Formula	Space group	Method	Remark	Result
SrRbAs	No. 129	r2SCAN	-	m_h* (harmonic average over directions) 0.962 m0
Ga6PAs4Sb	No. 25	PBEsol	doubtful: the gap is so narrow that the bands may be inverted	m_h* (harmonic average over directions) 0.065 m0
Zn4Mg4S5Se3	No. 160	PBEsol	-	m_h* (harmonic average over directions) 0.430 m0; modulus of rigidity (Hill average) 21.69 GPa; Young's modulus (Voigt–Reuss–Hill average) 58.23 GPa; second-order elastic constant C11 94.04 GPa; second-order elastic constant C12 47.48 GPa
BaTeWO6	No. 143	LDA	doubtful	m_h* (harmonic average over directions) 2.974 m0